| compound | symmetry | method | result |
|---|---|---|---|
| MgTiN2 | R-3m, No. 166 | DFT-r2SCAN | density 4.26 g/cm³; energy above competing phases -119 meV/atom; cohesive energy 5.56 eV/atom |
| Sr2La2CoW2O12 | R-3m | r2SCAN+U | calculated band gap 2.31 eV |
| Al4C2SeS | Pc, No. 7 | DFT-r2SCAN | magnetic moment 0.00 μB per atom |
| Fe6Ga2Al | C2/m, No. 12 | r2SCAN+DMFT at 600 K with a fixed double counting, paramagnetic | paramagnet's gap by DMFT 0.0 eV; largest instantaneous local moment along one axis by DMFT 2.24 μB; paramagnet's largest lasting local moment along one axis by DMFT 1.57 μB |